low-density amorphous InGaZnO₄ (5.24 g/cm³), O atom (bonded to 2 In and 2 Zn; 3.26 Å from the defect) at interstitial H (charge -1; as a hydroxyl; nearest metals Zn at 2.7 Å, In at 2.8 Å, Ga at 2.8 Å, In at 3.0 Å and Zn at 3.1 Å)
functional: r2SCAN
remark: not checked against measurements; a learned potential made the glass; metals trap two of the electrons, and in HSE06 such forms are almost never as stable as charge +1; includes a lasting rearrangement of the glass; without the cell's charged background, about 0.2 eV higher per unit of positive charge; with the core hole its sign may differ
initial-state O 1s binding-energy shift (relative to its element's mean in the defect-free film): 0.33 eV
initial-state O 1s binding-energy shift (relative to the same atom without the defect): 0.01 eV